First-principles data

[r²SCAN+rVV10] rhombohedral CoNi₄Pt₂ (space group R3m), (112̄0)-oriented surface, 3.9 Å slab: density of states within about 0.2 eV of the Fermi energy = 0.915 states/eV per atom, spin polarization near the Fermi level = -54.93 %, largest on-site spin moment = 2.189 Bohr magnetons